Simulation summary

Calculations on Hf₆Ge₇Se₇ in Amm2, No. 38 with r²SCAN yield a calculated band gap of 0.0 eV.
With G0W0 with spin-orbit coupling, we obtain for thortveitite-type magnesium diarsenate a calculated band gap of 6.9 eV.